{"formula": "CaMg3", "sg": "Pm-3m, cubic", "xc": "r2SCAN meta-GGA", "remark": "without LO-TO splitting", "top optical phonon [cm-1]": 230}
{"formula": "MgSbTe2Br", "sg": "C2/m", "xc": "DFT (PBEsol)", "remark": "without LO-TO splitting", "top optical phonon [cm-1]": 252}